Calculated properties

At the r²SCAN shifted to the HSE06 gap level, Na3BrCl2 [P-3m1] shows a threshold energy for direct absorption of 1 per micrometer of 5.62 eV, a calculated absorption threshold measured from the band-gap energy of 0.08 eV, a threshold energy for direct absorption of 10 per micrometer of 6.81 eV, an α at 589 nm (direct transitions only) of 0.00 per μm and a photovoltaic efficiency limit of a 0.5 μm film from direct optical transitions of 0.0 %.